Calculated properties

(102) Mg4CN4 surface (space group Pnma), top layer N (out of MgCN5), then C (out of MgC), Mg (out of MgC), Mg, MgN, MgCN4 (out of MgCN5) and 2 N / DFT-r2SCAN / direction-averaged surface stress (tensile positive): -0.1 N/m
(102) famatinite Cu3SbS4 surface, top layer S, then Cu3SbS2 / DFT-r2SCAN / direction-averaged surface stress (tensile positive): 0.5 N/m